DFT results

Crystal & Symmetry & Case & Theory & Result \\
\hline
trigonal Ge4 Pb1 Si3 & P3m1 & -3% biaxial strain in the (0001) plane & GGA-PBEsol & cell length a 3.891 Å; c lattice constant 27.43 Å; ρ$_{calc}$ 5.373 g cm⁻³; mean nearest-neighbour distance 2.416 Å; distance from germanium to the closest atom in its first coordination shell 2.379 Å; longest Ge bond length in the first coordination shell 2.733 Å \\
Y2AgGa & P4/mmm & at 3 GPa & GGA-PBEsol & cell length a 3.443 Å; c lattice constant 7.293 Å; ρ$_{calc}$ 6.826 g cm⁻³; mean nearest-neighbour distance 3.033 Å; distance from silver to the closest atom in its first coordination shell 3.060 Å; longest Ag bond length in the first coordination shell 3.060 Å \\